tetragonal LaAg2SnGe (I4mm) | PET-OMAD-S (machine-learned potential) (remark: without LO-TO splitting) | highest-frequency Γ mode without LO–TO splitting: 219 cm^-1